Q: What does r2SCAN+rVV10 give for the reaction O-H* + HfCl4 → O-HfCl3* + HCl on hydroxylated hexagonal La2O3(0001), with 10.0 OH per nm² (1.20 nm² cell) (remark: other bonds change too; the saddle may be that of another motion; the slab has a lower form; the surface has many forms, and lower ones may exist)?
A: The d_TS(H–Cl) of the bond formed in the reaction is 1.28 Å, the d_TS(Hf–O) of the bond formed in the reaction is 2.01 Å, the d_TS(O–H) of the bond cleaved in the reaction is 3.48 Å and the TS imaginary frequency (lower bound) is 147 cm⁻¹.

Task: estimate the r2SCAN+rVV10 result for the reaction Cl* + H* → HCl(g) (recombinative desorption; both atoms leave one Ge atom) with both atoms from the first of two neighbouring top atoms that aren't dimerised (GeH-Cl and SnH-H) on otherwise H-passivated Ge(001)-2×1 surface (periodic surface cell, 2.56 nm²).
Answer: transition-state interatomic distance of the H–Cl bond made in the reaction 1.57 Å, d(Ge–H) at the TS (bond cleaved) 1.71 Å, d(Ge–Cl) at the TS (bond cleaved) 2.66 Å and lower bound on ν_imag at the transition state 686 cm⁻¹